DFT results

* Ag3ClBr2 (space group P-3m1), Hg substituting for Ag (next to 3 Br and 3 Cl), 1 in 12: PBE+D4 (remark: doubtful: it includes the strain energy of another functional's geometry) substitution energy E_sub 0.5 eV
* hexagonal Fe7Ru (space group No. 187), Mo on the Fe site (site 3 of 3), site fraction 1/21: GGA-PBEsol (remark: doubtful: the cells may be in different spin or electronic states, so their differences needn't come from the stated change) substitution energy E_sub 0.0 eV
* monoclinic LaLuF6 (space group No. 10), In on the La site, site fraction 1/4: r2SCAN+rVV10 (remark: doubtful: it includes the strain energy of another functional's geometry) substitution energy E_sub 6.1 eV
* Sb2SeTe2, P on the Te site (3-fold site) in a sheet, site fraction 1/14: MACE-MPA-0 (machine-learned potential) substitution energy E_sub 0.6 eV
* trigonal HfO2 (hafnium(IV) oxide) (space group No. 164), F on the O site, site fraction 1/18: SevenNet-0+D3(BJ) (machine-learned potential) substitution energy E_sub 0.8 eV
* antifluorite dimagnesium germanide, Zn on the Mg site, site fraction 1/16: GGA-PBE (remark: doubtful) substitution energy E_sub 0.6 eV
* tetragonal Ti2CN (space group No. 123), Nb on the Ti site (next to 2 C and 4 N), site fraction 1/16: GGA-PBE substitution energy E_sub 1.1 eV
* trigonal Ti3CN2 (space group No. 164), O on the N site, site fraction 1/8: r²SCAN (remark: doubtful: it includes the strain energy of another functional's geometry) substitution energy E_sub -1.7 eV
* monoclinic GaAl2N3 (space group No. 8), Hg on the Al site (site 4 of 4), site fraction 1/12: GGA-PBEsol substitution energy E_sub 7.1 eV
* hexagonal TiSiC2 (space group No. 186), Nb on the Ti site, site fraction 1/8: vdW-DF-cx (remark: doubtful: it includes the strain energy of another functional's geometry) substitution energy E_sub 0.8 eV
* orthorhombic HfWO4 (space group No. 65), Si on the W site, site fraction 1/4: PET-MAD-S 1.6 (machine-learned potential) substitution energy E_sub -3.0 eV
* Ga2AsSb (space group R3m), Te substituting for Sb (site 2 of 2), 1 in 8: r²SCAN substitution energy E_sub 0.4 eV
* TaNbO5 (space group P2/m), Hf substituting for Ta, 1 in 4: rSCAN (remark: doubtful: it includes the strain energy of another functional's geometry) substitution energy E_sub 0.4 eV
* fcc nickel, substitutional Pt atom, site fraction 1/27: RPBE (remark: doubtful: it includes the strain energy of another functional's geometry) substitution energy E_sub -0.2 eV
* orthorhombic Ta2W2CN3 (space group No. 35), Nb on the W site, site fraction 1/8: r²SCAN substitution energy E_sub -2.2 eV
* zinc orthosilicate phase II, Ga on the Si site, site fraction 1/4: DFT-LDA (remark: doubtful: it includes the strain energy of another functional's geometry) substitution energy E_sub 5.4 eV
* trigonal BaCd2P2 (space group No. 164), Sn on the P site, site fraction 1/12: DFT-LDA (remark: doubtful: it includes the strain energy of another functional's geometry) substitution energy E_sub 1.7 eV
* orthorhombic Ga6AsSb5 (space group No. 25), Hg on the Ga site (site 1 of 4), site fraction 1/12: GGA-PBEsol substitution energy E_sub 0.8 eV
* wurtzite magnesium telluride, S on the Te site, site fraction 1/18: PET-OMat-S+D3(BJ) (machine-learned potential) substitution energy E_sub -1.2 eV
* rock-salt columbium carbide, O on the C site, site fraction 1/16: GGA-PBEsol substitution energy E_sub -3.1 eV
* rhombohedral Li4La2TlIn (space group No. 166), Zn on the Tl site, site fraction 1/4: MACE-MPA-0 (machine-learned potential) substitution energy E_sub 1.3 eV
* hexagonal Nb3CN2 (space group No. 187), W on the Nb site (next to 3 C and 3 N), site fraction 1/12: PW91 (remark: doubtful: it includes the strain energy of another functional's geometry) substitution energy E_sub 0.5 eV
* monoclinic YSc5N6 (space group No. 10), Ga on the Sc site (site 1 of 3), site fraction 1/10: GGA-PBEsol substitution energy E_sub 4.3 eV
* LiOs2CuO6 (space group R32), Ni substituting for Cu, 1 in 4: GGA-PBE substitution energy E_sub 0.0 eV
* orthorhombic Na2Ge2Se5 (space group No. 63), P on the Se site (site 2 of 5), site fraction 1/20: PBE+D3(BJ) (remark: doubtful: it includes the strain energy of another functional's geometry) substitution energy E_sub 2.1 eV
* monoclinic Pt2Ni6GeSi3 (space group No. 6), As on the Si site (site 1 of 3), site fraction 1/6: GGA-PBEsol substitution energy E_sub 1.5 eV
* wurtzite H4NF, S on the N site, site fraction 1/6: PET-OMat-S (machine-learned potential) substitution energy E_sub 3.3 eV
* orthorhombic ordered Hf0.25Ti0.75N (space group No. 65), Bi on the Ti site (site 1 of 2), site fraction 1/12: GGA-PBEsol substitution energy E_sub 8.5 eV
* MgZn3S3Te (space group P3m1), Sb substituting for Te, 1 in 4: GGA-PBEsol substitution energy E_sub 1.1 eV
* cubic Ti3Zn3N (space group No. 227), C on the N site, site fraction 1/4: r²SCAN (remark: doubtful: it includes the strain energy of another functional's geometry) substitution energy E_sub 2.0 eV
* Na2CaOF2 (space group P4/mmm), Li substituting for Na, 1 in 8: r²SCAN (remark: doubtful: it includes the strain energy of another functional's geometry) substitution energy E_sub -0.3 eV
* Al5BN6 (space group R3), Ge substituting for B, 1 in 4: PBE+D3 (remark: doubtful: it includes the strain energy of another functional's geometry) substitution energy E_sub 3.1 eV